Calculated properties

We ran r2SCAN on HSE06 geometries on the Zn-Ca pair (ZnAl–CaAl) in 2H-aluminium nitride (charge 0, spin 1, about C1 symmetry, nucleus: Al with 4 N at 1.86 to 1.89 Å, 3.99 Å from the atom with the most spin) and found that its ²⁷Al CQ is -3.42 MHz and its ∫(ρ↑ − ρ↓) dV over the atom's Voronoi cell is -0.003 electrons.
When Ga on Al's site next to a vacancy of O in alpha-Al2O3 (space group R-3c) (charge -1, spin 1/2, about C1 symmetry, nucleus: Al with 5 O at 1.79 to 2.09 Å, 2.51 Å from the atom with the most spin) is calculated with HSE (remark: the sign means little, as η is near 1), the ²⁷Al CQ is -5.43 MHz and the asymmetry parameter η is 0.93.